Calculated properties

Compound  Symmetry  System  Functional  Remark  Result
Ta3WMo2  P4/mmm  (101) facet, 6.1 Å thick film  hybrid DFT (HSE06)  -  density of states within about 0.2 eV of the Fermi level 0.547 states/eV per atom
PtAu5Sn6Sb6  P1  dopant pair: middle  HISS  doubtful: it includes the strain energy of another functional's geometry  interaction energy of the pair (negative for attraction) -0.196 eV
VCoNi2Si5  Imm2  (100) facet, 7.6 Å thick film  hybrid DFT (HSE06)  doubtful: it includes the strain energy of another functional's geometry  surface energy 1.79 J/m2
MgPbSSe  P-6m2  -  DFT (PBEsol)  doubtful  mean electronic relative permittivity 10.56; long-wavelength refractive index (mean over directions) 3.250
samarium(III) sulfide  Pnma  (001) facet, 7.5 Å thick film  DFT (PBEsol)  -  density of states within about 0.4 eV of the Fermi level 2.928 states/eV per atom; spin polarisation near the Fermi level 99.67 %; largest spin moment on one atom 5.194 μB
Ba6PtSb2  P31m  As substitutional on Sb, 1/6 substitution  DFT (r2SCAN)  -  substitution energy 0.04 eV
Ti3MoN2  C2/m  -  DFT (PBEsol)  -  formation energy -1.19 eV/atom
wurtz-stannite Ag2CdSnS4  -  Li substitutional on Ag, 1/8 substitution  vdW-DF2  -  calculated widest gap near the Fermi level 0.401 eV; calculated gap between filled and empty levels 0.401 eV